Simulation summary

We ran PBEsol on ScAl2N3 (space group #186) (+1.12% [1-100]/[11-20] shear strain) and found that its mean nearest-neighbor separation is 1.921 Å, its shortest bond length from Sc to its first coordination sphere is 2.001 Å and its maximum distance from Sc to its first-shell neighbors is 2.143 Å.